First-principles data

Within r²SCAN, Ru<sub>2</sub>Pt (space group Immm, orthorhombic) is found to have an average DOS within approximately ±0.2 eV of the Fermi level of 0.777 states/eV per atom, an average electron speed at the Fermi level of 5.061 10⁵ m/s, an isotropically averaged Drude plasma energy of 7.134 eV and a directionally averaged resistivity–mean free path product of 6.114 10⁻¹⁶ Ω m².